Cr3 Mg2 S8 Ti1 (R$\bar{3}$m) was studied in DFT (r2SCAN), where its density equals 3.15 g/cm³, its energy above competing phases equals 27 meV/atom and its cohesive energy equals 4.34 eV/atom.